[DFT-r2SCAN] Ni5AgCo [R3m, no. 160], on the lattice of CoAgCu5: density of states within about 0.2 eV of the Fermi level = 0.969 states/eV per atom, spin polarisation near the Fermi level = -70.01 %, largest spin moment on one atom = 2.043 μB
[DFT-HSE06] TaWV2C4 [C2/m]: density of states within about 0.2 eV of the Fermi level = 0.297 states/eV per atom
[DFT-PBEsol] V3GeN [Cmcm]: volume = 12 Å³/atom
[PET-OMat-S (machine-learned potential)] Al3NiCo2 [P4/mmm, no. 123]: formation energy = -0.6 eV/atom